{"compound": "LiMn2AgAs2", "space_group": "P4222", "method": "DFT-r2SCAN", "maximal altermagnetic spin-splitting energy [eV]": 0.41, "average AM spin splitting [eV]": 0.072, "E(lowest non-altermagnetic order) − E(lowest altermagnetic order) [meV per magnetic atom]": 19.0}
{"compound": "tetragonal FeMoO4", "space_group": "I4_1md", "method": "r2SCAN+U", "maximal altermagnetic spin-splitting energy [eV]": 0.69, "average AM spin splitting [eV]": 0.123, "E(lowest non-altermagnetic order) − E(lowest altermagnetic order) [meV per magnetic atom]": 5.5}
{"compound": "orthorhombic HKMnO", "space_group": "I2_12_12_1", "method": "r2SCAN+rVV10", "maximal altermagnetic spin-splitting energy [eV]": 0.31, "average AM spin splitting [eV]": 0.060, "E(lowest non-altermagnetic order) − E(lowest altermagnetic order) [meV per magnetic atom]": 23.0}
{"compound": "TlMoF4", "space_group": "I41md", "method": "r2SCAN+U", "maximal altermagnetic spin-splitting energy [eV]": 0.28, "average AM spin splitting [eV]": 0.037, "E(lowest non-altermagnetic order) − E(lowest altermagnetic order) [meV per magnetic atom]": 5.6}